First-principles data

rhombohedral AlIrF₆ [No. 148], Ru dopant on an Ir site (Ru_Ir), 1/4 substitution
functional: HISS
calculated energy of the lowest unoccupied state relative to the highest occupied state: 4.117 eV
net μ_spin per cell: 1 μB
largest local magnetic moment (spin contribution): 0.754 μB

trigonal Ge₅C [No. 164], As dopant on a Ge site (As_Ge) (site 4 of 5), 1/40 substitution
functional: r²SCAN+rVV10
calculated energy of the lowest unoccupied state relative to the highest occupied state: 0.000 eV

3R β-CuCNS [R3m], W substituting for Cu, 1 in 8
functional: HSE06
calculated energy of the lowest unoccupied state relative to the highest occupied state: 0.860 eV
net μ_spin per cell: 1 μB
largest local magnetic moment (spin contribution): 0.208 μB

Cd6HgSeTe6 [R3m]
functional: AM05
calculated energy of the lowest unoccupied state relative to the highest occupied state: 0.104 eV

rhombohedral ScAsO₃ [No. 160], Ge dopant on an As site (Ge_As), 1/7 substitution
functional: DSH
calculated energy of the lowest unoccupied state relative to the highest occupied state: 3.534 eV
net μ_spin per cell: 1 μB
largest local magnetic moment (spin contribution): 0.370 μB

orthorhombic TiGeO₄ [No. 26], N dopant on an O site (N_O) (next to 2 Ge and 1 Ti), 1/16 substitution
functional: HSE06
calculated energy of the lowest unoccupied state relative to the highest occupied state: 2.763 eV
net μ_spin per cell: 1 μB
largest local magnetic moment (spin contribution): 0.705 μB

triclinic AlGa₃P₄ [No. 2], neutral missing Al atom (v_Al), calculated in a cell of 32 atoms
functional: LDA
remark: doubtful: the moment doesn't fit the electron count, so bands are partly filled on this k-mesh
calculated energy of the lowest unoccupied state relative to the highest occupied state: 0.000 eV

monoclinic VP₂O₇ [No. 15], Nb dopant on a vanadium site (Nb_V), 1/4 substitution
functional: HSE06
calculated energy of the lowest unoccupied state relative to the highest occupied state: 1.075 eV
net μ_spin per cell: 4 μB
largest local magnetic moment (spin contribution): 0.827 μB

monoclinic CoLaC₂ [No. 9], Mn dopant on a Co site (Mn_Co), 1/8 substitution
functional: r²SCAN+rVV10
remark: doubtful: the moment doesn't fit the electron count, so bands are partly filled on this k-mesh
calculated energy of the lowest unoccupied state relative to the highest occupied state: 0.000 eV

monoclinic Sn₃Pb₃Se₂Te₄ [No. 8], neutral antisite Pb on the Te sublattice (Pb_Te) (site 2 of 4), calculated in a cell of 36 atoms
functional: HSE06
calculated energy of the lowest unoccupied state relative to the highest occupied state: 0.000 eV

trigonal Al₅InN₆ [No. 156], neutral missing In atom (v_In), calculated in a cell of 48 atoms
functional: HSE06
calculated energy of the lowest unoccupied state relative to the highest occupied state: 0.000 eV

triclinic Rh₂BaSi₉ [No. 2], neutral missing Rh atom (v_Rh) (site 2 of 2), calculated in a cell of 48 atoms
functional: optB88-vdW
calculated energy of the lowest unoccupied state relative to the highest occupied state: 0.000 eV

cubic InAs [No. 216], Re dopant on an In site (Re_In), 1/16 substitution
functional: HSE06
calculated energy of the lowest unoccupied state relative to the highest occupied state: 0.267 eV

D019 AlTi₃, neutral N interstitial (Nᵢ), calculated in a cell of 24 atoms
functional: rev-vdW-DF2
calculated energy of the lowest unoccupied state relative to the highest occupied state: 0.000 eV

TiCoPtAl [R3m]
functional: LDA
calculated energy of the lowest unoccupied state relative to the highest occupied state: 0.000 eV

stannite Cu2CdSnS4 [I-42m], Mo substituting for Sn, 1 in 5
functional: PBEsol+SOC
remark: doubtful: the moment doesn't fit the electron count, so bands are partly filled on this k-mesh
calculated energy of the lowest unoccupied state relative to the highest occupied state: 0.000 eV

BN [P-6m2], Au substituting for B (site 1 of 2), 5.56% Au
functional: DSH
calculated energy of the lowest unoccupied state relative to the highest occupied state: 3.083 eV
net μ_spin per cell: 2 μB
largest local magnetic moment (spin contribution): 0.335 μB

HfPdSi [Pnma], Ni substituting for Pd, 25% Ni
functional: mBEEF
calculated energy of the lowest unoccupied state relative to the highest occupied state: 0.000 eV

wurtzite-stannite HgCu₂SiS₄, Sb dopant on a Hg site (Sb_Hg), 1/4 substitution
functional: HSE06
calculated energy of the lowest unoccupied state relative to the highest occupied state: 0.782 eV
net μ_spin per cell: 1 μB
largest local magnetic moment (spin contribution): 0.490 μB

triclinic K₂AsHF₆ [No. 1], neutral missing F atom (v_F) (site 5 of 6), calculated in a cell of 30 atoms
functional: LDA
calculated energy of the lowest unoccupied state relative to the highest occupied state: 0.872 eV

trigonal Al₃GaIn₂P₆ [No. 156], neutral missing P atom (v_P) (site 1 of 6), calculated in a cell of 36 atoms
functional: PBEsol+D3(BJ)
calculated energy of the lowest unoccupied state relative to the highest occupied state: 0.000 eV

monoclinic CuMgKS₂ [No. 13], neutral antisite Cu on the Mg sublattice (Cu_Mg), calculated in a cell of 40 atoms
functional: RS-DDH
calculated energy of the lowest unoccupied state relative to the highest occupied state: 2.148 eV
net μ_spin per cell: 1 μB
largest local magnetic moment (spin contribution): 0.432 μB

hexagonal Al₃YC₃ [No. 194]
functional: SG4
calculated energy of the lowest unoccupied state relative to the highest occupied state: 0.000 eV

MnTeMoO₆, Cl dopant on an O site (Cl_O) (3-fold site) in a sheet, 1/24 substitution
functional: HSE03
remark: not the ground state
calculated energy of the lowest unoccupied state relative to the highest occupied state: 1.378 eV
net μ_spin per cell: 21 μB
largest local magnetic moment (spin contribution): 4.388 μB

triclinic CaSbO₄ [No. 2], F dopant on an O site (F_O) (site 2 of 4), 1/16 substitution
functional: PBEsol+D3
calculated energy of the lowest unoccupied state relative to the highest occupied state: 0.186 eV

Mg2C [Fm-3m], Rh substituting for Mg, 2.5% Rh
functional: EV93
remark: doubtful: the cell's symmetry or starting geometry may have kept it from a lower structure
calculated energy of the lowest unoccupied state relative to the highest occupied state: 0.123 eV

tetragonal AlGaFe [No. 107], neutral antisite Fe on the Ga sublattice (Fe_Ga), calculated in a cell of 27 atoms
functional: HSE06
remark: doubtful: the moment doesn't fit the electron count, so bands are partly filled on this k-mesh
calculated energy of the lowest unoccupied state relative to the highest occupied state: 0.000 eV
net μ_spin per cell: 4.5 μB
largest local magnetic moment (spin contribution): 2.951 μB

tetragonal Al₆PAs₅ [No. 115], neutral missing Al atom (v_Al) (site 1 of 3), calculated in a cell of 48 atoms
functional: HSE06
calculated energy of the lowest unoccupied state relative to the highest occupied state: 0.000 eV

monoclinic Pb₄AsSbBr₂ [No. 10], Te dopant on a Br site (Te_Br) (site 2 of 2), 1/8 substitution
functional: HSE06
calculated energy of the lowest unoccupied state relative to the highest occupied state: 0.000 eV

Ta3Nb5P8 [P1], neutral P vacancy (site 5 of 5), 32-atom cell
functional: LDA
calculated energy of the lowest unoccupied state relative to the highest occupied state: 0.000 eV

Rb3ZnH5 [I4/mcm], Sb substituting for Zn, 1 in 4
functional: HSE06
calculated energy of the lowest unoccupied state relative to the highest occupied state: 1.357 eV
net μ_spin per cell: 1 μB
largest local magnetic moment (spin contribution): 0.225 μB

monoclinic AlIn₇As₅Sb₃ [No. 6], neutral missing In atom (v_In) (site 7 of 7), calculated in a cell of 32 atoms
functional: r²SCAN+D3(BJ)-ATM
calculated energy of the lowest unoccupied state relative to the highest occupied state: 0.000 eV